Formula & Symmetry & Case & Method & Remark & Result \\
\hline
ferroelectric orthorhombic HfO$_2$ & - & O$_{\mathrm{i}}$-Ti$_{\mathrm{Hf}}$ associate, charge -1, spin 1/2, about C1 symmetry, nucleus: Ti with 7 O at 1.86 to 2.44 Å, part of the defect, 2.96 Å from the atom with the most spin & DD-PBE0 on HSE06 geometries & transition-metal guests' couplings missed their lab check; this charge is never the stable one; the electron may be partly the host's own & isotropic ⁴⁷Ti hyperfine coupling a 1.94 MHz; axial ⁴⁷Ti hyperfine coupling b (A∥ = a + 2b) 0.18 MHz \\
α-quartz SiO$_2$ & P3$_2$21 & F$_{\mathrm{i}}$-Al$_{\mathrm{Si}}$ associate, total magnetization (μB): 1 for q = -1, 0 for q = -2 & DD-r2SCAN & it has rearranged away from the named sites; the pair isn't bound at some charges & mass-weighted displacement ΔQ between the charge states (-1/-2) 8.14 amu^½ Å; largest displacement of an atom between the charge states (-1/-2) 1.09 Å \\
pristine TiN(100) & - & C atom (bonded to 2 H, O and C; one of 4 alike) of intact adsorbed Si(OEt)4, adsorption density 0.86 nm⁻² & PBEsol ΔSCF on r2SCAN+rVV10 geometries & its lab check passed, but had no case like this; the hole is probably overscreened in this small cell & core-level C 1s binding energy (from the Fermi level, calibrated to one measured line) 287.34 eV \\